{"compound": "Be3Al2C3", "space_group": "Cm", "method": "DFT (r2SCAN)", "ΔEf [eV per atom]": -0.15}
{"compound": "CsZnAlTe₃", "space_group": "P222₁", "method": "HSE06+D3", "ΔEf [eV per atom]": -0.75}
{"compound": "Ca₄TeS₃", "space_group": "P2₁/m", "method": "r²SCAN+rVV10", "ΔEf [eV per atom]": -2.30}
{"compound": "TiO₂(HF)·H₂O", "space_group": "P1̄", "method": "r²SCAN+rVV10", "ΔEf [eV per atom]": -2.06}
{"compound": "LiCu3SiTe4", "space_group": "Pnma", "method": "DFT (r2SCAN)", "ΔEf [eV per atom]": -0.22}
{"compound": "KFeGe₃O₈", "space_group": "P1̄", "method": "r²SCAN+U", "ΔEf [eV per atom]": -1.90}
{"compound": "La₈Gd₈Al₁₆O₄₇", "space_group": "Pm", "method": "DFT (r2SCAN)", "ΔEf [eV per atom]": -3.54}
{"compound": "AuInSe₂", "space_group": "R3̄m", "method": "hybrid DFT (HSE06)", "ΔEf [eV per atom]": -0.42}
{"compound": "Ba₆Pd₅", "space_group": "R3̄", "method": "DFT (r2SCAN)", "ΔEf [eV per atom]": -0.48}
{"compound": "Ti2SiB2", "space_group": "Cmmm", "method": "DFT (r2SCAN)", "ΔEf [eV per atom]": -0.82}
{"compound": "Mo₂Co₃Si", "space_group": "P6₃/mmc", "method": "DFT (r2SCAN)", "ΔEf [eV per atom]": -0.18}
{"compound": "Ta₅WAs₂", "space_group": "P4/mmm", "system": "spin-unpolarized", "method": "DFT (r2SCAN)", "ΔEf [eV per atom]": -0.14}
{"compound": "Ni₂VSb", "space_group": "Cmcm", "method": "DFT (r2SCAN)", "ΔEf [eV per atom]": -0.10}
{"compound": "Al₂S₃ (aluminum sulfide)", "space_group": "R32", "method": "vdW-DF3-opt2", "ΔEf [eV per atom]": -1.12, "experiment": "Al2S3 (P61): formation enthalpy = -172.9 kcal/mol (298 K, combustion microbomb calorimetry)"}
{"compound": "BS", "space_group": "P-3c1", "method": "rev-vdW-DF2", "ΔEf [eV per atom]": -0.45}
{"compound": "Zr₃Ti₇Si₆", "space_group": "P6̄2m", "method": "DFT (r2SCAN)", "ΔEf [eV per atom]": -0.83}
{"compound": "Mn₂FeGaAl₂", "space_group": "Amm2", "method": "DFT (r2SCAN)", "ΔEf [eV per atom]": -0.27}
{"compound": "Ti₄SiB₇", "space_group": "P3̄m1", "method": "DFT (r2SCAN)", "ΔEf [eV per atom]": -0.99}
{"compound": "WOsIr2", "space_group": "P2/m", "method": "DFT-PBEsol", "ΔEf [eV per atom]": -0.14}
{"compound": "Be₂GeSiN₄", "space_group": "Pc", "method": "DFT (r2SCAN)", "ΔEf [eV per atom]": -1.07}
{"compound": "CePt₈", "space_group": "P3̄1m", "method": "DFT (r2SCAN)", "ΔEf [eV per atom]": -0.42}
{"compound": "KMnS₂", "space_group": "I4̄m2", "method": "DFT (r2SCAN)", "ΔEf [eV per atom]": -1.06}
{"compound": "Mo4Al3B4", "space_group": "Immm", "method": "DFT (r2SCAN)", "ΔEf [eV per atom]": -0.39}
{"compound": "CoZn2Al4", "space_group": "Cmcm", "method": "DFT (r2SCAN)", "ΔEf [eV per atom]": -0.20}